Calculated properties

crystal; space group; method; result
Ga3Sc2Zr; Cmmm; DFT-r2SCAN; formation energy -0.6 eV/atom
Na2Ti3Cl8; C2/m; r²SCAN+U; formation energy -1.9 eV/atom
Sc2RhAg; P4/mmm; DFT-r2SCAN; "average Bader volume of Sc 11.1 Å3; average Bader volume of Rh 25.1 Å3; average Bader volume of Ag 25.6 Å3"
Ba3Ga2H6O18P6; R-3; r²SCAN shifted to the HSE06 gap; "n_∞ 1.65; high-frequency dielectric constant 2.72; n at 589 nm 1.67; long-wavelength Δn 0.005; 589 nm birefringence 0.005; Abbe no. 67"
AlIrMg2; P63/mmc; DFT-r2SCAN; "ratio of absorption cross-section to particle volume for a small sphere suspended in water at wavelengths of 400 to 700 nm 17 μm²/μm³; ratio of absorption cross-section to particle volume for a small sphere suspended in water at wavelengths of 700 to 1350 nm 9.9 μm²/μm³"
Bi4Pd3; C2/m; DFT-r2SCAN; "C44 31.4 GPa; C55 16.5 GPa; C66 23.6 GPa; C15 -5.3 GPa; C25 -3.8 GPa; C35 4.7 GPa"
Ni6Si4Zr; P-6m2; DFT-r2SCAN; ρλ product along the least favorable axis 19.4 ×10⁻¹⁶ Ω m²
Zn5Al4; I4/mmm; DFT-r2SCAN; ρλ product along the least favorable axis 7.20 ×10⁻¹⁶ Ω m²